Ba2SeS2 (C2/m, monoclinic) by DFT-PBEsol (remark: doubtful: the cell and its end members may not have kept one structure) => E_mix (ref. Ba2Se3 and Ba2S3, both P-1) -37.58 meV per atom